Computed values

orthorhombic La3Pd in Pnma, #62 by r2SCAN+SOC → formation energy per atom -0.44 eV/atom
FeTa2S6 in C2/m by SCAN+rVV10 (remark: doubtful: it includes the strain energy of another functional's geometry) → formation energy per atom -0.97 eV/atom
monoclinic Ca3Sn2PbHg3O6Cl6 in Cm, #8 by HSE06 → formation energy per atom -1.56 eV/atom
MgTiN2 in R-3m by PET-OMat-S (machine-learned potential) → formation energy per atom -1.38 eV/atom
tetragonal LiSr2RuO6 in I4/m, #87 by LDA (remark: doubtful: it includes the strain energy of another functional's geometry) → formation energy per atom -2.35 eV/atom
cubic Mg3FeO4 in Pm-3m, #221 by mBEEF → formation energy per atom -2.51 eV/atom
AgCd2TlS4 in I-42m by MACE-MPA-0 (machine-learned potential) → formation energy per atom -0.39 eV/atom
monoclinic Mn3FeBC3 in Pm, #6 by r2SCAN+rVV10 → formation energy per atom 0.04 eV/atom
rhombohedral SrAu6Si in R-3m, #166 by PET-MAD-S 1.6 (machine-learned potential) → formation energy per atom -0.30 eV/atom
Ti2Si in P-62m by WC (remark: doubtful: it includes the strain energy of another functional's geometry) → formation energy per atom -0.72 eV/atom
B4Si4Ge4As3P in P2 by PBEsol → formation energy per atom -0.01 eV/atom
YFe4P12 in Im-3 by r²SCAN → formation energy per atom -0.54 eV/atom
Al2SbP in I-42d by WC (remark: doubtful: it includes the strain energy of another functional's geometry) → formation energy per atom -0.23 eV/atom
trigonal MgCd2Se2Te in P3m1, #156 by PBEsol → formation energy per atom -0.70 eV/atom
trigonal GaSiO3 in P-31m, #162 by RPA@r2SCAN → formation energy per atom -2.51 eV/atom
KAcSeTe in R3m by PBEsol → formation energy per atom -1.61 eV/atom
MgCdZnSe3 in Imm2 by SCAN+rVV10 (remark: doubtful: it includes the strain energy of another functional's geometry) → formation energy per atom -0.94 eV/atom
cubic Au4Al in P213, #198 by PBEsol → formation energy per atom -0.24 eV/atom
rhombohedral InGaZnO4 in R3m, #160 by SevenNet-l3i5 (machine-learned potential) → formation energy per atom -1.64 eV/atom
tetragonal TaNb4CN4 in I4mm, #107 by r²SCAN → formation energy per atom -1.04 eV/atom
CaNi2In2 in C2/m by r2SCAN+rVV10 → formation energy per atom -0.28 eV/atom
tetragonal YZrAs in P4/nmm, #129 by PBEsol → formation energy per atom -1.07 eV/atom
Ta3Nb2N5 in P-6m2 by r²SCAN → formation energy per atom -1.33 eV/atom
orthorhombic Ca3In3Sn2 in Cmcm, #63 by PET-OMat-S (machine-learned potential) → formation energy per atom -0.45 eV/atom